Simulation summary

compound & space group & theory & remark & result \\
\hline
Al$_{2}$TaW$_{5}$ & P$\bar{4}$m2, no. 115 & PET-OMAD-S (machine-learned potential) & - & c$_{44}$ 94.75 GPa; isotropic Poisson ratio (VRH) 0.284; polycrystalline longitudinal sound velocity 5.022 km/s; transverse acoustic velocity v$_{T}$ in polycrystalline form 2.758 km/s; θ$_{D}$ from elastic constants 367.2 K \\
AlGaAsSb & R3m, no. 160 & DFT (PBEsol) & - & c$_{44}$ 29.85 GPa; isotropic Poisson ratio (VRH) 0.268; theoretical Vickers hardness (H$_{v}$, empirical model) 4.946 GPa; polycrystalline longitudinal sound velocity 4.676 km/s; transverse acoustic velocity v$_{T}$ in polycrystalline form 2.633 km/s; θ$_{D}$ from elastic constants 295.2 K \\
CuAgPd & P3m1, no. 156 & SevenNet-l3i5 (machine-learned potential) & - & c$_{44}$ 31.53 GPa; isotropic Poisson ratio (VRH) 0.370; polycrystalline longitudinal sound velocity 4.262 km/s; transverse acoustic velocity v$_{T}$ in polycrystalline form 1.937 km/s; θ$_{D}$ from elastic constants 262.7 K \\
Zn$_{5}$S$_{2}$SeTe$_{2}$ & R3m, no. 160 & PET-OMat-S (machine-learned potential) & - & c$_{44}$ 22.02 GPa; isotropic Poisson ratio (VRH) 0.290; polycrystalline longitudinal sound velocity 4.180 km/s; transverse acoustic velocity v$_{T}$ in polycrystalline form 2.272 km/s; θ$_{D}$ from elastic constants 259.8 K \\
Ag$_{3}$Zn$_{2}$Sr & P6/mmm, no. 191 & MACE-MPA-0 (machine-learned potential) & - & c$_{44}$ 25.11 GPa; isotropic Poisson ratio (VRH) 0.301; polycrystalline longitudinal sound velocity 3.425 km/s; transverse acoustic velocity v$_{T}$ in polycrystalline form 1.827 km/s; θ$_{D}$ from elastic constants 219.3 K \\
MgAu5Al & P4/mmm & PET-OMat-S (machine-learned potential) & - & c$_{44}$ 40.60 GPa; isotropic Poisson ratio (VRH) 0.385; polycrystalline longitudinal sound velocity 3.261 km/s; transverse acoustic velocity v$_{T}$ in polycrystalline form 1.411 km/s; θ$_{D}$ from elastic constants 180.5 K \\
Al$_{2}$InAsSb$_{2}$ & P3m1, no. 156 & BEEF-vdW & - & c$_{44}$ 23.26 GPa; isotropic Poisson ratio (VRH) 0.268; theoretical Vickers hardness (H$_{v}$, empirical model) 3.853 GPa; polycrystalline longitudinal sound velocity 4.251 km/s; transverse acoustic velocity v$_{T}$ in polycrystalline form 2.395 km/s; θ$_{D}$ from elastic constants 254.4 K \\
Ga$_{2}$InP$_{2}$As & I$\bar{4}$m2, no. 119 & GFN1-xTB (tight binding) & - & c$_{44}$ 42.36 GPa; isotropic Poisson ratio (VRH) 0.296; theoretical Vickers hardness (H$_{v}$, empirical model) 4.965 GPa; polycrystalline longitudinal sound velocity 4.979 km/s; transverse acoustic velocity v$_{T}$ in polycrystalline form 2.680 km/s; θ$_{D}$ from elastic constants 310.4 K \\
CaPdNiP2 & I-4m2 & PET-OMat-S (machine-learned potential) & - & c$_{44}$ 60.54 GPa; isotropic Poisson ratio (VRH) 0.309; polycrystalline longitudinal sound velocity 5.619 km/s; transverse acoustic velocity v$_{T}$ in polycrystalline form 2.953 km/s; θ$_{D}$ from elastic constants 392.3 K \\
LiInS$_{2}$ (lithium indium sulfide) & R$\bar{3}$m, no. 166 & MACE-MPA-0+D3(BJ) (machine-learned potential) & - & c$_{44}$ 37.36 GPa; isotropic Poisson ratio (VRH) 0.237; polycrystalline longitudinal sound velocity 5.352 km/s; transverse acoustic velocity v$_{T}$ in polycrystalline form 3.143 km/s; θ$_{D}$ from elastic constants 395.1 K \\
RhMg$_{2}$ & I4/mcm, no. 140 & SevenNet-l3i5 (machine-learned potential) & - & c$_{44}$ 21.20 GPa; isotropic Poisson ratio (VRH) 0.360; polycrystalline longitudinal sound velocity 4.686 km/s; transverse acoustic velocity v$_{T}$ in polycrystalline form 2.194 km/s; θ$_{D}$ from elastic constants 277.8 K \\
BiGa$_{2}$Rh$_{4}$Ta$_{4}$Sb & I$\bar{4}$, no. 82 & PET-MAD-S 1.6 (machine-learned potential) & - & c$_{44}$ 81.07 GPa; isotropic Poisson ratio (VRH) 0.314; polycrystalline longitudinal sound velocity 4.809 km/s; transverse acoustic velocity v$_{T}$ in polycrystalline form 2.506 km/s; θ$_{D}$ from elastic constants 314.3 K \\
TlNaCu2Se2 & P-3m1 & DFT (PBEsol) & - & c$_{44}$ 15.75 GPa; isotropic Poisson ratio (VRH) 0.304; polycrystalline longitudinal sound velocity 3.306 km/s; transverse acoustic velocity v$_{T}$ in polycrystalline form 1.755 km/s; θ$_{D}$ from elastic constants 210.8 K \\
Li$_{4}$NI & R$\bar{3}$m, no. 166 & PET-MAD-S 1.6 (machine-learned potential) & - & c$_{44}$ 24.70 GPa; isotropic Poisson ratio (VRH) 0.241; polycrystalline longitudinal sound velocity 4.755 km/s; transverse acoustic velocity v$_{T}$ in polycrystalline form 2.777 km/s; θ$_{D}$ from elastic constants 366.6 K \\
TlYTe2 & R3m & DFT-LDA & - & c$_{44}$ 24.29 GPa; isotropic Poisson ratio (VRH) 0.280; polycrystalline longitudinal sound velocity 3.085 km/s; transverse acoustic velocity v$_{T}$ in polycrystalline form 1.706 km/s; θ$_{D}$ from elastic constants 177.6 K \\
SnZrHfC & P$\bar{3}$m1, no. 164 & PET-OMat-S (machine-learned potential) & - & c$_{44}$ 88.99 GPa; isotropic Poisson ratio (VRH) 0.245; polycrystalline longitudinal sound velocity 5.081 km/s; transverse acoustic velocity v$_{T}$ in polycrystalline form 2.954 km/s; θ$_{D}$ from elastic constants 373.4 K \\
TaAu$_{3}$S$_{3}$Te & R3m, no. 160 & PET-MAD-S 1.6 (machine-learned potential) & - & c$_{44}$ 25.43 GPa; isotropic Poisson ratio (VRH) 0.282; polycrystalline longitudinal sound velocity 2.897 km/s; transverse acoustic velocity v$_{T}$ in polycrystalline form 1.596 km/s; θ$_{D}$ from elastic constants 177.9 K \\
Hg$_{3}$La$_{2}$Mg & P4/mmm, no. 123 & PET-OMAD-S (machine-learned potential) & - & c$_{44}$ 26.97 GPa; isotropic Poisson ratio (VRH) 0.367; polycrystalline longitudinal sound velocity 2.694 km/s; transverse acoustic velocity v$_{T}$ in polycrystalline form 1.233 km/s; θ$_{D}$ from elastic constants 141.0 K \\
AgCu$_{5}$ & P$\bar{6}$m2, no. 187 & PET-OMAD-S (machine-learned potential) & - & c$_{44}$ 41.67 GPa; isotropic Poisson ratio (VRH) 0.353; polycrystalline longitudinal sound velocity 4.699 km/s; transverse acoustic velocity v$_{T}$ in polycrystalline form 2.241 km/s; θ$_{D}$ from elastic constants 324.2 K \\
CuSc$_{3}$Y$_{3}$Si$_{2}$ & P$\bar{6}$2m, no. 189 & DFT (PBEsol) & - & c$_{44}$ 54.17 GPa; isotropic Poisson ratio (VRH) 0.305; polycrystalline longitudinal sound velocity 5.265 km/s; transverse acoustic velocity v$_{T}$ in polycrystalline form 2.788 km/s; θ$_{D}$ from elastic constants 332.4 K \\
ZrSc$_{2}$CaO$_{6}$ & R$\bar{3}$, no. 148 & MACE-MPA-0 (machine-learned potential) & - & c$_{44}$ 52.27 GPa; isotropic Poisson ratio (VRH) 0.277; polycrystalline longitudinal sound velocity 7.520 km/s; transverse acoustic velocity v$_{T}$ in polycrystalline form 4.178 km/s; θ$_{D}$ from elastic constants 576.6 K \\
Al$_{3}$RuMn$_{2}$ & P4/mmm, no. 123 & r2SCAN meta-GGA & doubtful & c$_{44}$ 117.1 GPa; isotropic Poisson ratio (VRH) 0.225; polycrystalline longitudinal sound velocity 6.489 km/s; transverse acoustic velocity v$_{T}$ in polycrystalline form 3.863 km/s; θ$_{D}$ from elastic constants 533.7 K \\
Ga$_{3}$B$_{4}$P$_{7}$ & R3m, no. 160 & DFT (PBEsol) & - & c$_{44}$ 71.26 GPa; isotropic Poisson ratio (VRH) 0.220; theoretical Vickers hardness (H$_{v}$, empirical model) 12.06 GPa; polycrystalline longitudinal sound velocity 7.737 km/s; transverse acoustic velocity v$_{T}$ in polycrystalline form 4.635 km/s; θ$_{D}$ from elastic constants 619.5 K \\
Co$_{2}$IrSi$_{3}$ & P4/mmm, no. 123 & PET-OMAD-S (machine-learned potential) & - & c$_{44}$ 78.57 GPa; isotropic Poisson ratio (VRH) 0.397; polycrystalline longitudinal sound velocity 5.703 km/s; transverse acoustic velocity v$_{T}$ in polycrystalline form 2.357 km/s; θ$_{D}$ from elastic constants 353.8 K \\